With harmonic transition-state theory on r²SCAN+rVV10//rev-vdW-DF2, we obtain for the dissociation of adsorbed (CH₃)₂NNH₂ into CH₃N(CH₂)NH₂* and H* on Rh(111) bearing 1.3 hexafluoroacetylacetonate per nm² (1.57 nm² cell, hfac: hexafluoroacetylacetonate) (remark: the same calculation in rev-vdW-DF2 missed its lab check on clean surfaces' barriers; any barrier to entering the layer is left out; the slab's lower magnetic state isn't used; may be too fast, as any rise to the separated fragments isn't counted) a log₁₀ of the reaction probability per gas-surface collision at 300 °C, without blocking by the layer of 0.0.

With harmonic transition-state theory on rev-vdW-DF2, we obtain for the reaction HI* → H* + I* on Mo(321) precovered with 6.3 I per nm² (1.11 nm² cell) (remark: this method missed its lab check on clean surfaces' barriers; any barrier to entering the layer is left out) a log₁₀ of the reaction probability per gas-surface collision at 300 °C, without blocking by the layer of 0.0.

With harmonic transition-state theory on r²SCAN+rVV10//rev-vdW-DF2, we obtain for the reaction CH3CH2I* → C2H5* + I* on Ru(0001) precovered with 2.9 CH2CHCH2 per nm² (1.02 nm² cell) (remark: the same calculation in rev-vdW-DF2 missed its lab check on clean surfaces' barriers; the program warned about an electronic state; any barrier to entering the layer is left out) a log₁₀ of the reaction probability per gas-surface collision at 300 °C, without blocking by the layer of 0.0.

With harmonic transition-state theory on r²SCAN+rVV10//rev-vdW-DF2, we obtain for the reaction AlCl3* → AlCl2* + Cl* on Al/Ni-terminated NiAl(110) precovered with 8.5 CO per nm² (0.94 nm² cell) (remark: the same calculation in rev-vdW-DF2 missed its lab check on clean surfaces' barriers; the barrier may be too high, as the path starts above the reactants' lowest state; the saddle has no imaginary mode on a rigid slab; any barrier to entering the layer is left out; may be too fast, as any rise to the separated fragments isn't counted) a log₁₀ of the reaction probability per gas-surface collision at 300 °C, without blocking by the layer of -3.7.

With harmonic transition-state theory on rev-vdW-DF2, we obtain for the surface reaction CH₃CH₂OH* → CH₃CHOH* + H* on the (111) face of iridium at an initial methylcyclopentadienyl (MeCp) coverage of 1.9 nm⁻² (surface cell area 1.61 nm²) (remark: this method missed its lab check on clean surfaces' barriers; any barrier to entering the layer is left out) a log₁₀ of the reaction probability per gas-surface collision at 300 °C, without blocking by the layer of -3.2.

Calculations on the reaction Sc(Me-amd)3* → Sc(CH3NC(CH3)NCH2)(Me-amd)2* + H* on Al/Sc-terminated Al3Sc(111) precovered with 10.3 Sc per nm² (2.03 nm² cell, Me-amd: N,N'-dimethylacetamidinate) with harmonic transition-state theory on RPBE//rev-vdW-DF2 (remark: the barrier may be too high, as the path starts above the reactants' lowest state; the surface itself rearranges; may be too fast, as any rise to the separated fragments isn't counted) yield a log10 of the fraction of gas-phase collisions with the surface that lead to reaction at 300 °C of 0.0.

Calculations on the reaction Si₃H₈* → SiH₃SiH₂* + SiH₃* on Si-terminated NiSi₂(111) whose surface already holds 7.8 CO per nm² (surface cell area 1.15 nm²) with harmonic transition-state theory on RPBE//rev-vdW-DF2 (remark: the layer has a lower arrangement that the search missed; counts from the reactant's rearranged layer; the top may be too high, as its layer is in a higher form than the reactant's; the layer is metastable; only an estimate, as no saddle converged) yield a log₁₀ of the reaction probability per gas-surface collision at 300 °C, without blocking by the layer of -31.0.

With harmonic transition-state theory on optB88-vdW//rev-vdW-DF2, we obtain for the reaction AlCl3* → AlCl2* + Cl* on Al-terminated γ-TiAl(110) precovered with 8.8 CH3 per nm² (surface cell area 1.37 nm²) (remark: the same calculation in rev-vdW-DF2 missed its lab check on clean surfaces' barriers; the layer has a lower arrangement that the search missed; the surface itself rearranges; counts from the reactant's rearranged layer; the search may have missed a lower arrangement of the layer; may include a further rebuilding of the surface; the layer is metastable; any barrier to entering the layer is left out; no saddle, and the path may rise further; may be too fast, as any rise to the separated fragments isn't counted) a log₁₀ of the reaction probability per gas-surface collision at 300 °C, without blocking by the layer of 0.0.

Calculations on the reaction Si3H8* → SiH3SiH2SiH2* + H* on Si-terminated IrSi(011) (axes b < a < c) precovered with 2.5 CH2CHCH2 per nm² (surface cell area 1.57 nm²) with harmonic transition-state theory on optB88-vdW//rev-vdW-DF2 (remark: the same calculation in rev-vdW-DF2 missed its lab check on clean surfaces' barriers; the saddle has no imaginary mode on a rigid slab; the layer rearranges into a higher form than its reference, and a lower one may exist; any barrier to entering the layer is left out; the saddle is mainly another motion than the bond's breaking) yield a log₁₀ of the reaction probability per gas-surface collision at 300 °C, without blocking by the layer of -3.5.

Calculations on SiHCl₃* ⟶ SiHCl₂* + Cl* on a 4.0 nm⁻² Cp-precovered, Si-terminated CoSi₂(111) surface (surface cell area 1.49 nm²) with harmonic transition-state theory on RPBE//rev-vdW-DF2 (remark: the layer has a lower arrangement that the search missed; the barrier may be too low, as DFT didn't follow the whole path) yield a log₁₀ of the reaction probability per gas-surface collision at 300 °C, without blocking by the layer of -25.8.

Calculations on the reaction Al(CH3)2Cl* → Al(CH3)Cl* + CH3* on Al-terminated RuAl(100) precovered with 3.1 (Cp) per nm² (surface cell area 1.61 nm²) with harmonic transition-state theory on r²SCAN+rVV10//rev-vdW-DF2 (remark: the same calculation in rev-vdW-DF2 missed its lab check on clean surfaces' barriers; the saddle has no imaginary mode on a rigid slab; any barrier to entering the layer is left out; may be too fast, as any rise to the separated fragments isn't counted) yield a log₁₀ of the reaction probability per gas-surface collision at 300 °C, without blocking by the layer of -11.4.